Calculated properties

Si(001)-(2×1):H, reaction GeH3(g) + H* → GeH4(g) (abstraction by a radical) at a surface Si atom, A_cell = 2.36 nm² / HSE06-D3(BJ)//r2SCAN+rVV10 (remark: its k-points omit Γ, so the gap may be too wide) / lowest unoccupied level of the slab (after the step, with any gaseous product gone, relative to vacuum) -3.75 eV